Calculated properties

clean Co(0001), surface Co atom (bonded to 9 Co, and to Si of the adsorbate; level with the adsorbate-free surface's top heavy atom) beside the adsorbed product of the step SiCl4 → SiCl3* + Cl*, 1.19 nm⁻² coverage / RPBE ΔSCF on r2SCAN+rVV10 geometries (remark: its lab check passed, but had no case like this; its calibration, in a metal, may not carry over; the product may have lower forms; about the mean of a spin-split line) / core-level Co 2p3/2 binding energy (from the Fermi level, calibrated to one measured line) 778.34 eV